Computed values

The (110) surface of fluorite neptunium dioxide (9.4 Å thick) was studied in HISS (remark: doubtful: it includes the strain energy of another functional's geometry), where its E_surf equals 1.48 J/m^2.

Mn2NiO8 (P-3) was studied in HSE, where its calculated Eg equals 1.95 eV.

A neutral vacant La site (Va_La) in La₂IrNi₄Sb₃ (P4̄m2) (30-atom cell, chemical potentials of the pure elements) was studied in GGA-PBEsol, where its formation enthalpy equals 4.29 eV.

Cd₃Zn₂Te₄Se (Cm) was studied in PET-MAD-S 1.6 (machine-learned potential), where its E_f equals -0.61 eV atom⁻¹.